Simulation summary

Bi at an Ti site in a-TiSi, mean over sites
functional: PBEsol on r2SCAN geometries
remark: not checked against measurements; a learned potential made the glass; some hops end in hardly any well; some hops differ from the host atom's; only 2 sites gave a value; sites were chosen for an easy hop of the host's atom
activation energy of the vacancy hop relative to Ti's own (barrier difference less binding): -0.60 eV

Ru at an Ti site in a-Ti42Si8N50, mean over sites
functional: PBEsol on r2SCAN geometries
remark: not checked against measurements; a learned potential made the glass; some hops don't start from their lowest state; the electronic state varies in some hops; other atoms move most in some hops; some hops differ from the host atom's; sites were chosen for an easy hop of the host's atom
activation energy of the vacancy hop relative to Ti's own (barrier difference less binding): 0.16 eV